Calculated properties

r2SCAN meta-GGA gives Ga-doped Cu Σ5 (310)[001] symmetric tilt grain boundary (fcc) (substitutional at a Cu site 1.6 Å from the GB plane, one solute per 0.81 nm²) (remark: this method missed its lab check) a segregation energy from a substitutional site in bulk Cu (negative if bound) of -0.08 eV.